DFT results

| Formula | Symmetry | System | Functional | Remark | Lowest charge state that is stable [e] |
|---|---|---|---|---|---|
| Al8SbAs7 | F-43m | Pb-on-Al substitution (Pb_Al), ordered alloy, 16e, As×4 at 2.48 Å on average | HSE06 hybrid DFT | a charge may not be stable; this method missed its lab check | -1 |
| Si2CN4 | Aea2 | Ta interstitial defect (Ta_i) | HSE06 hybrid DFT | a lower state may be missing; a further charge may be stable; the carriers may be the host's own; a charge may not be stable; this method missed its lab check | -3 |